We ran r2SCAN with HSE06's shift on amorphous Hf50Mg37Ti13 oxide (remark: a learned potential made the glass) and found that its calculated E$_{g}$ (Tauc) is 4.51 eV and its n(633 nm) is 2.019.